ZnSiO3 (space group C2/m) was studied in PBE, where its ΔH_f equals -2.03 eV/atom. As measured, ZnSiO3 (phase not stated) has a formation enthalpy of -1260 kJ/mol (298 K). hexagonal Ru6LaDyB3C (space group P-6m2, no. 187) was studied in MACE-MPA-0 (machine-learned potential), where its highest zone-center phonon frequency of the computed cell equals 621.9 cm^-1.